a shorted capacitor of polar (Pca21) Hf0.5Zr0.5O2 (001) between Si-ended CoSi2(001) electrodes, 8 cation planes thick, ordered alloy, fluorite-type CoSi2 strained to fit the film, abrupt single-domain model, polarization counted from cubic fluorite, with 1/2 O added for each outermost cation at its top interface, polarized toward the top interface by LDA on r2SCAN+rVV10 geometries (remark: not checked against measurements; the electrode is strained by up to 5.1%) => change in conduction band offset at the top electrode relative to the stoichiometric interface -0.39 eV
(001)-oriented polar orthorhombic HfO2 (space group Pca2_1) between short-circuited (110)-oriented tungsten electrodes, 8 cation planes thick, bcc W strained to fit the film, abrupt single-domain model, polarization counted from cubic fluorite, with 1/2 H added for each outermost cation at its top interface, polarized toward the top interface by PBEsol on r2SCAN+rVV10 geometries (remark: not checked against measurements) => change in conduction band offset at the top electrode relative to the stoichiometric interface -0.15 eV
shorted MIM capacitor with a wurtzite AlN(0001) dielectric and Pt(111) electrodes, 8 cation planes thick, fcc Pt strained to fit the film, abrupt single-domain model, with 1/3 N removed for each outermost cation at its top interface, polarized away from the top interface by LDA on r2SCAN+rVV10 geometries (remark: not checked against measurements; an electrode reconstructed; an electrode reconstructed in the reference capacitor) => change in conduction band offset at the top electrode relative to the stoichiometric interface -0.56 eV
(001)-oriented polar orthorhombic Hf0.5Zr0.5O2 (space group Pca2_1) between short-circuited (110)-oriented molybdenum electrodes, 8 cation planes thick, ordered alloy, bcc Mo strained to fit the film, abrupt single-domain model, polarization counted from cubic fluorite, with W in place of all the outermost cations and 1 O added for each outermost cation at its top interface, polarized away from the top interface by TASK on r2SCAN+rVV10 geometries (remark: not checked against measurements; the film became distorted at an interface) => change in conduction band offset at the top electrode relative to the stoichiometric interface 0.98 eV
metal-ferroelectric-metal stack of (111)-oriented Pca2_1 Hf0.5Zr0.5O2 and Rh(111) electrodes at zero bias, 6 cation planes thick, ordered alloy, fcc Rh strained to fit the film, abrupt single-domain model, polarization counted from cubic fluorite, with 1 O added for each outermost cation at its top interface, polarized toward the top interface by r2SCAN+rVV10 (remark: not checked against measurements) => change in conduction band offset at the top electrode relative to the stoichiometric interface 0.80 eV
(111)-oriented polar orthorhombic ZrO2 (space group Pca2_1) between short-circuited (0001)-oriented ruthenium electrodes, 6 cation planes thick, hcp Ru strained to fit the film, abrupt single-domain model, polarization counted from cubic fluorite, with 1/2 O removed and 1/2 N added for each outermost cation at its top interface, polarized away from the top interface by r2SCAN+rVV10 (remark: not checked against measurements) => change in conduction band offset at the top electrode relative to the stoichiometric interface -0.10 eV
metal-ferroelectric-metal stack of (111)-oriented Pca2_1 Hf0.5Zr0.5O2 and Pt(111) electrodes at zero bias, 6 cation planes thick, ordered alloy, fcc Pt strained to fit the film, abrupt single-domain model, polarization counted from cubic fluorite, with Y in place of all the outermost cations and 1/2 O removed for each outermost cation at its top interface, polarized away from the top interface by LDA on r2SCAN+rVV10 geometries (remark: not checked against measurements; an electrode reconstructed in the reference capacitor) => change in conduction band offset at the top electrode relative to the stoichiometric interface 0.92 eV
shorted FeCAP made of (001)-oriented Pca21 ZrO2 and (111)-oriented, titanium-terminated TiN electrodes, 8 cation planes thick, rock-salt TiN strained to fit the film, abrupt single-domain model, polarization counted from cubic fluorite, with 1 O added for each outermost cation at its top interface, polarized away from the top interface by RPBE on r2SCAN+rVV10 geometries (remark: not checked against measurements; a band edge is near the Fermi level in r2SCAN+rVV10, so carriers may spill into the film in the reference capacitor; electrons in the film probably pin an interface's barrier in the reference capacitor) => change in conduction band offset at the top electrode relative to the stoichiometric interface 0.44 eV
(001)-oriented polar orthorhombic HfO2 (space group Pca2_1) between short-circuited (110)-oriented molybdenum electrodes, 8 cation planes thick, bcc Mo strained to fit the film, abrupt single-domain model, polarization counted from cubic fluorite, with 1/2 H added for each outermost cation at its top interface, polarized toward the top interface by TASK on r2SCAN+rVV10 geometries (remark: not checked against measurements) => change in conduction band offset at the top electrode relative to the stoichiometric interface -0.13 eV
(001)-oriented polar orthorhombic Hf0.5Zr0.5O2 (space group Pca2_1) between short-circuited (110)-oriented tungsten electrodes, 8 cation planes thick, ordered alloy, bcc W strained to fit the film, abrupt single-domain model, polarization counted from cubic fluorite, with Sr in place of all the outermost cations and 1 O removed for each outermost cation at its top interface, polarized away from the top interface by r2SCAN+rVV10 (remark: not checked against measurements) => change in conduction band offset at the top electrode relative to the stoichiometric interface -0.54 eV
a shorted capacitor of polar (Pca21) Hf0.5Zr0.5O2 (111) between Ir(111) electrodes, 6 cation planes thick, ordered alloy, fcc Ir strained to fit the film, abrupt single-domain model, polarization counted from cubic fluorite, with 1/2 F added for each outermost cation at its top interface, polarized toward the top interface by LDA on r2SCAN+rVV10 geometries (remark: not checked against measurements) => change in conduction band offset at the top electrode relative to the stoichiometric interface 0.17 eV
a shorted capacitor of polar (Pca21) Hf0.5Zr0.5O2 (001) between O-ended RuO2(100) electrodes, 8 cation planes thick, ordered alloy, rutile RuO2 strained to fit the film, abrupt single-domain model, polarization counted from cubic fluorite, with 1/2 O removed and 1/2 F added for each outermost cation at its top interface, polarized away from the top interface by LDA on r2SCAN+rVV10 geometries (remark: not checked against measurements; sensitive to spin; sensitive to spin in the reference capacitor; the reference film became distorted at an interface) => change in conduction band offset at the top electrode relative to the stoichiometric interface -0.52 eV